formula, symmetry, system, functional, remark, result, expt.
YSc3Pd8Cu4, #71, -1.5% uniaxial deformation along [001], r2SCAN meta-GGA, -, lattice constant a 5.801 Å; lattice constant b 7.508 Å; lattice constant c 11.45 Å; density 8.857 g/cm³; mean distance to the nearest neighbour 2.731 Å; shortest distance from Cu to its first shell of neighbours 2.707 Å, -
Y2SiCrO8, #82, -, RS-DDH, -, calculated smallest direct gap 2.589 eV, -
CsRbHgTe, #216, -, HSE06 hybrid DFT, -, calculated band gap 2.54 eV, -
AgBaCoH6, #216, -, r2SCAN-L, -, formation energy -0.24 eV/atom, -
ZnPo, F-43m, -, B3LYP, -, calculated band gap 0.51 eV, -
dimagnesium silicate, #164, -1.5% uniaxial deformation along [1-100], DFT-LDA, -, calculated smallest direct gap 4.831 eV, "unstrained Mg2SiO4 (forsterite, Pnma): band gap = 8.8 eV (298 K, approximate value)"
NaAs3O4I2, #38, at 8 gigapascals, M06, -, calculated smallest direct gap 2.993 eV, -
AgCu2BiF8, #82, -2.4% uniaxial deformation along [110], GGA-PBEsol, -, "energy relative to the unstrained cell 2.531 meV/atom; uniaxial stress, positive in tension -2.245 GPa", -
MnAl6Sn2, #189, -, GGA-PBEsol, -, lattice constant a 7.257 Å; lattice constant c 3.573 Å; density 4.629 g/cm³; mean distance to the nearest neighbour 2.552 Å, -
nickel cyanamide, #194, -, mBEEF, not the ground state; doubtful, density of states within about 0.2 eV of the Fermi level 0.363 states/eV per atom, -
Ga2AlP3, #8, at 2 gigapascals, GLLB-SC, doubtful, electron effective mass 0.30 m_e, -
As4TeO7, P-1, -, rev-vdW-DF2, -, hole mass (harmonic mean over directions) 1.886 m_e, -
Sc6CrIr5, #71, -, r2SCAN meta-GGA, -, density of states within about 0.4 eV of the Fermi level 0.313 states/eV per atom; spin polarisation near the Fermi level 16.94 %; largest spin moment on one atom 3.598 μB, -
InGaZnO4, R3m, -, GAM, -, volume 12.4 Å³/atom, -
FePt3Cd2, #123, -, r2SCAN meta-GGA, -, formation energy -0.38 eV/atom, -
C5H5Cl3Ti, #11, at 1.5 gigapascals, DFT-LDA, doubtful: the cell may not be fully relaxed, electron effective mass 3.31 m_e, -